HSE06 (relaxed in HSE06) run on nitrogen-on-oxygen substitutional defect in amorphous indium-gallium-zinc oxide (In:Ga:Zn molar ratio of 1:3:2), O position, pre-defect bond distances (Å): 1.79 (Ga), 1.94 (Zn), 2.10 (Zn), 2.41 (In), E_C − E_F = 0, ref. ½N2 and ½O2 (remark: a learned potential made the glass; not checked against measurements, and a related check on crystals missed; one site in one model) finished: energy required to form the defect in charge state 0 = 4.89 eV, energy required to form the defect in charge state -1 = 3.84 eV
RPBE ΔSCF on r2SCAN+rVV10 geometries run on Mo(110) with one threefold-site O atom per two top-layer Mo atoms (2×1 periodicity), surface Mo atom (bonded to 2 O, H and 10 Mo; 1.1 Å below the adsorbate-free surface's top heavy atom; one of 2 alike) beside the adsorbed product of the step H2 → H* + H* (H2 dissociates at a bond to H), coverage = 0.89/nm2 (remark: the product may have lower forms) finished: Mo 3d5/2 binding energy (referenced to the Fermi level, calibrated to one measured line) = 228.25 eV, Mo 3d5/2 chemical shift referenced to the substrate's own Mo 3d5/2 line = 0.35 eV